According to RPBE//rev-vdW-DF2, the reaction cyclo[CH(SiH3)CHCHCHCH]* → (Cp)* + SiH3* on Sc/Si-terminated ScSi(010) (axes c < a < b) (remark: not checked against measurements; the program warned about an electronic state) has a reaction energy E_rxn, non-interacting separate adsorbates of -1.10 eV.
According to RPBE//rev-vdW-DF2, N₂ adsorption on Ni-terminated δ-Ni₂Si(100), axes ordered b < a < c (remark: the same calculation in rev-vdW-DF2 missed its lab check) has an energy of adsorption (negative = exothermic) of -0.56 eV and a ΔE_form (ref. NH₃(g) and H₂(g)) of 1.05 eV.